DFT results

When atomic F on the Al-terminated γ-TiAl(110) surface (indices of the four-atom cell, the most weakly bound atom of an adsorbed layer of 4.4 F atoms/nm² (3 per cell), with the others left on the surface, most stable site) is calculated with rev-vdW-DF2, the largest displacement of a host atom (in the cell, from all its F atoms together) is 0.65 Å and the strain energy of the host lattice (in the cell, from all its F atoms together) is 0.75 eV.
We ran rev-vdW-DF2 on the saddle-point configuration for an inward F hop at the Cu(100) surface (areal density 1.7 F nm⁻², hop between the lowest-energy on-surface site and the lowest-energy site 2.15–4.3 Å beneath the surface) (remark: the saddle leads to a state with a displaced host atom) and found that its largest displacement of a host atom is 1.06 Å and its strain energy of the host lattice is 1.88 eV.
We ran rev-vdW-DF2 on the transition state for diffusion of Cl into the Mo/Si-terminated tetragonal MoSi2(110) surface (1.9 Cl atoms/nm², between its most stable site on the surface and that 2.15 to 4.3 Å deep) (remark: the saddle leads to a state with a displaced host atom) and found that its largest displacement of a host atom is 1.29 Å and its strain energy of the host lattice is 5.14 eV.
When the transition state for diffusion of B into the Ni/Si-terminated NiSi(010) surface (axes b < a < c, 1.7 B atoms/nm², between its most stable site on the surface and that up to 2.15 Å deep) is calculated with rev-vdW-DF2, the largest displacement of a host atom is 1.34 Å and the strain energy of the host lattice is 1.98 eV.
We ran rev-vdW-DF2 on the H adatom on Ru(10$\bar{1}$1) (H coverage 1.5 atoms/nm², lowest-energy site) and found that its largest displacement of a host atom is 0.03 Å and its strain energy of the host lattice is 0.02 eV.
We ran rev-vdW-DF2 on subsurface interstitial H under the ferromagnetic Ni(100) surface (1.8 H atoms/nm², most stable site up to 2.15 Å deep) and found that its largest displacement of a host atom is 0.07 Å and its strain energy of the host lattice is 0.07 eV.
When the transition state for O diffusion into Sc-terminated ScSi(010) (axes c < a < b, the most weakly bound atom of an adsorbed layer of 5.2 O atoms/nm² (3 per cell), with the others left on the surface, between its most stable site on the surface and that up to 2.15 Å deep) is calculated with rev-vdW-DF2, the largest displacement of a host atom (in the cell, from all its O atoms together) is 0.30 Å and the strain energy of the host lattice (in the cell, from all its O atoms together) is 0.90 eV.
When the saddle-point configuration for an inward N hop at the Mo(111) surface (weakest-bound N_ads of 5 per cell (9.7 atoms nm⁻²), between its minimum-energy sites on the surface and in the first 2.15 Å below, coadsorbates staying on the surface) is calculated with rev-vdW-DF2 (remark: the layer reconstructs the surface, and other reconstructions may be lower; a whole plane shifted sideways, so it may depend on the slab's size; the saddle leads to a state with another adatom moved), the largest displacement of a host atom (in the cell, from all its N atoms together) is 1.99 Å and the strain energy of the host lattice (in the cell, from all its N atoms together) is 5.30 eV.